W2MoSi6 in C222 was studied in PBEsol (remark: without LO-TO splitting), where its top zone-centre optical mode equals 422 cm-1. SiO2 in C2221 was studied in PBE (remark: doubtful: it includes the strain energy of another functional's geometry), where its formation energy from the elements equals -2.7 eV atom⁻¹. In experiments on SiO2 (α), the formation enthalpy is -910.7 kJ/mol (single crystal, 298.15 K, calorimetry). Within revPBE+D3(BJ), Al3P2As in P3m1 is found to have a C13 of 45.48 GPa, a C33 of 166.0 GPa and a C44 of 39.99 GPa. V2CrAu in P4/mmm was studied in MACE-MPA-0 (machine-learned potential) (remark: doubtful: it relaxed to a cell whose proportions differ from the given one's by over 8%), where its C44 equals 17.67 GPa, its ν (Hill average) equals 0.406, its longitudinal acoustic velocity (polycrystalline average) equals 4.289 km/s, its polycrystalline shear wave velocity equals 1.707 km/s and its Debye temperature from elastic constants equals 238.4 K. Within r²SCAN, elpasolite Cs2LiLaBr6 in Fm-3m (remark: without LO-TO splitting) is found to have a top zone-centre optical mode of 205 cm-1. TaW3Se8 in Pmm2 (-1.5% biaxial strain in the (010) plane) was studied in PBE+D3(BJ), where its first-shell Se bond distance (max.) equals 2.568 Å and its strain along the (010) plane normal equals 0.563 %. Within PBE, GaSb (-3% biaxial strain in the (111) plane) is found to have a lattice constant a of 6.120 Å, a calculated density of 5.555 g cm⁻³, a mean nearest-neighbour distance of 2.640 Å, a shortest Ga–X distance (X in the first shell) of 2.640 Å, a first-shell Ga bond distance (max.) of 2.683 Å and a strain along the (111) plane normal of 1.397 %. Experimentally, unstrained GaSb (F-43m) has a density of 5.6137 g/cm³ (single crystal, 298 K). Experimentally, unstrained GaSb (zincblende, F-43m) has a = 6.095 Å. HfTiNb2O8 in I-42m was studied in MACE-MPA-0 (machine-learned potential), where its mean atomic volume equals 11 Å3/atom.